DFT results

crystal; space group; theory; remark; bulk modulus B [GPa]
monoclinic CsRbLiBi; P21/m; SevenNet-l3i5+D3(BJ) (machine-learned potential); doubtful: it relaxed to a cell whose proportions differ from the given one's by over 8%; 14
orthorhombic Hg3MoN4; Pmn21; PET-OMat-S (machine-learned potential); -; 95
YCuOTe; P4/nmm; GGA-PBEsol; -; 84
orthorhombic PtPd2Cu; Cmmm; PET-OMat-S (machine-learned potential); -; 184
monoclinic Cs2Li2Cd2TeSe3; C2; PET-OMat-S (machine-learned potential); -; 19
trigonal K2CdSnBi2; P3m1; PET-MAD-S 1.6 (machine-learned potential); -; 18
orthorhombic MoPt; Pmma; r²SCAN; -; 297
TaTi3Mo4; Pmmm; GGA-PBEsol; -; 199
monoclinic ZrPt2S4Se2; Cm; rVV10; -; 41
cubic ScNbRuFe; F-43m; GGA-PBEsol; -; 200
rhombohedral Sc3In3AlN7; R3m; MACE-MPA-0 (machine-learned potential); -; 185
rhombohedral Hg2Zn5S4Se3; R3m; PET-OMAD-S (machine-learned potential); -; 63